Mg3Zn2CdS3Se3 (#8) / PET-MAD-S 1.6 (machine-learned potential) / formation energy: -1.2 eV per atom
Ba2SrTi3O9 (#6) / GGA-PBE / formation energy: -3.1 eV per atom
LuLaTe6 (#38), 2D sheet, 1 layer / PBE+D3(BJ) / formation energy: -0.9 eV per atom
L12 Fe3Ni / GGA-PBEsol / formation energy: 0.1 eV per atom
Li6Ta2NbO6 (#162) / SCAN (remark: doubtful: it includes the strain energy of another functional's geometry) / formation energy: -1.8 eV per atom
SnSiO4 (#3) / r2SCAN+rVV10 / formation energy: -2.3 eV per atom
AlB2P2As (#156) / SevenNet-l3i5 (machine-learned potential) (remark: doubtful: it relaxed to a cell whose proportions differ from the given one's by over 8%) / formation energy: -0.3 eV per atom
Sr3P4 (Fdd2) / GGA-PBEsol / formation energy: -1.0 eV per atom
3R-CaSi2 (R-3m) / revPBE / formation energy: -0.4 eV per atom [experiment: CaSi2 (C12, R-3m): formation enthalpy = -151 kJ/mol, or -0.522 eV/atom (298 K)]
Zn4S3Te (#38) / RPBE (remark: doubtful: it includes the strain energy of another functional's geometry) / formation energy: -0.6 eV per atom
NaH3SeO5 (#9) / r²SCAN / formation energy: -1.1 eV per atom
MAX-phase Ti2AlN / PET-OMat-S (machine-learned potential) / formation energy: -1.2 eV per atom
Ge6As5P, 2D sheet / GGA-PBE / formation energy: 0.0 eV per atom
ScInN2 (#166) / r²SCAN (remark: doubtful: it includes the strain energy of another functional's geometry) / formation energy: -1.1 eV per atom
Hf3TiO8 (#71) / GGA-PBE (remark: doubtful: it includes the strain energy of another functional's geometry) / formation energy: -3.3 eV per atom
In6AlAs4Sb3 (#44) / LDA / formation energy: -0.1 eV per atom